Task: estimate the r2SCAN-D4//ωB97X-D3(BJ) result for the gas-phase ligand exchange Ni(CH2CHCH2)Cp + Al(CH3)3 → Ni(CH3)Cp + Al(CH2CHCH2)(CH3)2 (remark: not checked against measurements).
Answer: ΔH_rxn at 298 K 135.4 kJ/mol

Task: estimate the PBE0-D3(BJ)//ωB97X-D3(BJ) result for the gas-phase reaction NH3 + cyclo[CH2SiH2CH2SiH2] → CH3SiH2CH2SiH2NH2 (second reactant: a molecular model of a carbosilane ring of two Si; surface modeled: a low-k organosilicate) (remark: not checked against measurements).
Answer: ΔH_rxn at 298 K -125.5 kJ/mol

Task: estimate the PBE0-D3(BJ)//ωB97X-D3(BJ) result for the gas-phase oxidative addition Ru(CH3)Cp(CO) + HCl → RuH(CH3)CpCl(CO) (remark: the same calculation in ωB97M-V missed its lab check on transition metals' reaction enthalpies; a species has a lower, rearranged form).
Answer: ΔH_rxn at 298 K -98.7 kJ/mol

Q: What does rev-vdW-DF2//PBE0-D3(BJ) give for the gas-phase reaction SiH3N(C(CH3)(NCH(CH3)2))(CH(CH3)2) → SiH3N(C(CH3)(NCH(CH3)2))(CHCH3) + CH3 (remark: not checked against measurements)?
A: The enthalpy of reaction at 298 K is 295.3 kJ/mol.

Task: estimate the ωB97M(2)//PBE0-D3(BJ) result for the gas-phase reaction ZnHMe → Zn + CH4 (remark: not checked against measurements).
Answer: enthalpy of reaction at 298 K -33.1 kJ/mol

Q: What does ωB97M(2)//PBE0-D3(BJ) give for the gas-phase reaction AlI → Al + I (remark: not checked against measurements)?
A: The enthalpy of reaction at 298 K is 361.2 kJ/mol.

Q: What does ωB97M-V//ωB97X-D3(BJ) give for the gas-phase reaction Al(CH3)3 + Si(NH2)(OSiH3)3 → Al(CH3)2(NH2) + Si(CH3)(OSiH3)3 (second reactant: a molecular model of an amino group on oxide; surface modeled: silicon oxynitride) (remark: not checked against measurements)?
A: The ΔH_rxn at 298 K is -40.3 kJ/mol, the ΔG of reaction at 100 °C and 1 bar is -31.8 kJ/mol, the ΔG of reaction at 200 °C and 1 bar is -30.3 kJ/mol, the ΔG of reaction at 300 °C and 1 bar is -28.9 kJ/mol and the ΔG of reaction at 400 °C and 1 bar is -27.6 kJ/mol.

Task: estimate the ωB97M(2)//PBE0-D3(BJ) result for the gas-phase reaction Sn(OiPr)4 + H2S → Sn(OiPr)3(SH) + iPrOH (remark: not checked against measurements).
Answer: enthalpy of reaction at 298 K -27.6 kJ/mol

Task: estimate the r2SCAN+rVV10//PBE0-D3(BJ) result for the gas-phase reaction CH3C(CH2)NH2 → CH2CCH2 + NH3 (remark: not checked against measurements).
Answer: enthalpy of reaction at 298 K 136.7 kJ/mol

Task: estimate the r2SCAN+rVV10//PBE0-D3(BJ) result for the gas-phase reaction Pt(CH3)2(cod) → Pt(cyclo[CH2CH2CHCHCH2CHCHCH])(CH3) + CH4 (cod: 1,5-cyclooctadiene) (remark: not checked against measurements).
Answer: enthalpy of reaction at 298 K 107.0 kJ/mol

Q: What does r2SCAN+rVV10//PBE0-D3(BJ) give for the gas-phase reaction Zn(C2H5)Cl → ZnHCl + C2H4 (remark: not checked against measurements)?
A: The enthalpy of reaction at 298 K is 115.1 kJ/mol.

Task: estimate the r2SCAN-D4//PBE0-D3(BJ) result for the gas-phase reaction Rh(thd)(cod) + NH3 → Rh(NH2)(cod) + Hthd (cod: 1,5-cyclooctadiene, thd: 2,2,6,6-tetramethyl-3,5-heptanedionato) (remark: not checked against measurements).
Answer: enthalpy of reaction at 298 K 175.8 kJ/mol

Q: What does r2SCAN-D4//ωB97X-D3(BJ) give for SnCl4 + Al(C2H5)3 → Sn(C2H5)Cl3 + Al(C2H5)2Cl (gas-phase ligand exchange) (remark: not checked against measurements)?
A: The ΔH_rxn at 298 K is -119.6 kJ/mol.

Task: estimate the PW6B95-D3(BJ)//ωB97X-D3(BJ) result for the gas-phase abstraction Nb(CH3)3Cl2 + SiH3 → Nb(CH3)3Cl + SiH3Cl (remark: the same calculation in ωB97M-V missed its lab check on transition metals' reaction enthalpies).
Answer: ΔH_rxn at 298 K -79.5 kJ/mol

Task: estimate the ωB97M-V//PBE0-D3(BJ) result for the gas-phase reaction CHCCHCCF2 → CHCCCCF2 + H.
Answer: enthalpy of reaction at 298 K 345.4 kJ/mol

Q: What does optB88-vdW//PBE0-D3(BJ) give for the gas-phase reaction SiI(CH3)3 → Si(CH2)(CH3)2 + HI (remark: not checked against measurements)?
A: The enthalpy of reaction at 298 K is 292.0 kJ/mol.

Task: estimate the ωB97M(2)//PBE0-D3(BJ) result for the gas-phase reaction Mo(NEt2)4 → MoH(NEt2)3 + EtN=CHMe (remark: not checked against measurements; a ground state's spin is unsure).
Answer: enthalpy of reaction at 298 K 170.0 kJ/mol

Q: What does CCSD(T)//ωB97X-D3(BJ) give for the metathesis reaction Zn(CH3)2(g) + SiH3N(CH3)2(g) → Zn(N(CH3)2)(CH3)(g) + SiH3CH3(g) (remark: not checked against measurements)?
A: The ΔH_rxn at 298 K is 19.1 kJ/mol.

Q: What does ωB97M(2)//PBE0-D3(BJ) give for the gas-phase reaction MgI2 + NH3 → MgI(NH2) + HI (remark: not checked against measurements)?
A: The enthalpy of reaction at 298 K is 137.9 kJ/mol.

Task: estimate the ωB97M-V//PBE0-D3(BJ) result for the gas-phase reaction Al(N(CH3)2)2(hfac) → Al(CH3NCH2)(hfac) + HN(CH3)2 (hfac: hexafluoroacetylacetonate) (remark: not checked against measurements).
Answer: enthalpy of reaction at 298 K 296.7 kJ/mol

Task: estimate the ωB97M-V//ωB97X-D3(BJ) result for the gas-phase reaction SiCl(CH3)3 + cyclo[OSiH2OSiH2OSiH2] → Si(CH3)3(OSiH2OSiH2OSiH2Cl) (second reactant: a molecular model of a siloxane ring of three Si; surface modeled: silica) (remark: not checked against measurements).
Answer: ΔH_rxn at 298 K -22.6 kJ/mol, ΔG of reaction at 100 °C and 1 bar 30.6 kJ/mol, ΔG of reaction at 200 °C and 1 bar 46.4 kJ/mol, ΔG of reaction at 300 °C and 1 bar 62.3 kJ/mol and ΔG of reaction at 400 °C and 1 bar 78.2 kJ/mol

Q: What does r2SCAN-D4//PBE0-D3(BJ) give for the gas-phase reaction SiF3(NMe2) → SiHF3 + MeN=CH2 (remark: not checked against measurements)?
A: The enthalpy of reaction at 298 K is 172.7 kJ/mol.

Q: What does ωB97M-V//ωB97X-D3(BJ) give for the gas-phase reaction Hf(CH3)2Cp2 + C6H5OH → Hf(OC6H5)(CH3)Cp2 + CH4 (second reactant: a molecular model of a phenolic hydroxyl; surface modeled: an oxidised carbon mask, or a resist) (remark: not checked against measurements)?
A: The ΔH_rxn at 298 K is -183.6 kJ/mol, the ΔG of reaction at 100 °C and 1 bar is -165.7 kJ/mol, the ΔG of reaction at 200 °C and 1 bar is -159.5 kJ/mol, the ΔG of reaction at 300 °C and 1 bar is -152.9 kJ/mol and the ΔG of reaction at 400 °C and 1 bar is -146.0 kJ/mol.

Q: What does CCSD(T)//ωB97X-D3(BJ) give for the gas-phase abstraction Si(CH3)3(N(CH3)2) + CH3 → Si(CH2)(CH3)2(N(CH3)2) + CH4?
A: The ΔH_rxn at 298 K is -15.2 kJ/mol.

Task: estimate the ωB97M(2)//PBE0-D3(BJ) result for the gas-phase reaction Zr(CH3O)(MeCp)2(CH3) → Zr(cyclo[C(CH2)CHCHCHCH])(MeCp)(CH3) + CH3OH (remark: not checked against measurements).
Answer: enthalpy of reaction at 298 K 224.7 kJ/mol

Task: estimate the ωB97M(2)//PBE0-D3(BJ) result for the gas-phase reaction Bi(NEtMe)3 + H2O → Bi(NEtMe)2(OH) + HNEtMe (remark: not checked against measurements).
Answer: enthalpy of reaction at 298 K -24.4 kJ/mol

Q: What does ωB97M-V//PBE0-D3(BJ) give for the gas-phase reaction Sn(NEt2)4 + HF → SnF(NEt2)3 + HNEt2 (remark: not checked against measurements)?
A: The enthalpy of reaction at 298 K is -75.9 kJ/mol, the reaction Gibbs free energy at 298 K and 1 bar is -97 kJ/mol, the reaction Gibbs free energy at 500 K and 1 bar is -110 kJ/mol and the reaction Gibbs free energy at 700 K and 1 bar is -122 kJ/mol.

Task: estimate the r2SCAN-D4//ωB97X-D3(BJ) result for the gas-phase reaction HfI4 + Si(O)(OSiH3)2 → Hf(OSiI(OSiH3)2)I3 (second reactant: a molecular model of a silanone, which is an Si=O; surface modeled: silica) (remark: not checked against measurements).
Answer: ΔH_rxn at 298 K -287.0 kJ/mol

Q: What does PBE0-D3(BJ) give for the gas-phase reaction Rh(thd)(C2H4)2 + NH3 → Rh(NH2)(C2H4)2 + Hthd (thd: 2,2,6,6-tetramethyl-3,5-heptanedionato) (remark: not checked against measurements)?
A: The enthalpy of reaction at 298 K is 157.5 kJ/mol and the reaction entropy at a temperature of 298 K and a pressure of 1 bar is 60 J/(mol K).

Q: What does ωB97M(2)//PBE0-D3(BJ) give for the gas-phase reaction GaH3 + H2S → GaH2(SH) + H2 (remark: not checked against measurements)?
A: The enthalpy of reaction at 298 K is -84.6 kJ/mol.

Q: What does ωB97M-V//PBE0-D3(BJ) give for the gas-phase reaction PH2(NCO) → PH + HNCO (remark: not checked against measurements)?
A: The enthalpy of reaction at 298 K is 216.4 kJ/mol, the reaction Gibbs free energy at 298 K and 1 bar is 175 kJ/mol, the reaction Gibbs free energy at 500 K and 1 bar is 146 kJ/mol and the reaction Gibbs free energy at 700 K and 1 bar is 116 kJ/mol.

Task: estimate the PW6B95-D3(BJ)//ωB97X-D3(BJ) result for the gas-phase abstraction Ru(PhEt)(chd) + OH → Ru(cyclo[C(CH2CH2)CHCHCHCHCH])(chd) + H2O (PhEt: ethylbenzene, chd: 1,3-cyclohexadiene) (remark: the same calculation in ωB97M-V missed its lab check on transition metals' reaction enthalpies).
Answer: ΔH_rxn at 298 K -67.8 kJ/mol